DFT results

| Formula | Functional | Remark | Result |
|---|---|---|---|
| a single Ru adatom on Ru(0001) with Sn in a quarter of its top layer | RPBE | not checked against measurements; functionals disagree on its spin; the added element's arrangement is assumed | surface migration energy by the hopping mechanism, easiest direction 0.850 eV |
| Mo monomer on Cu(111) with a quarter of the first-layer atoms replaced by Ta | RPBE | not checked against measurements; the adatom is metastable, as it's lower once it enters or rearranges the surface; the adatom is partly embedded, or the surface buckles under it; functionals disagree on its spin; the added element's arrangement is assumed | surface migration energy by the hopping mechanism, easiest direction 0.357 eV; Ea for exchange with a surface atom 0.669 eV |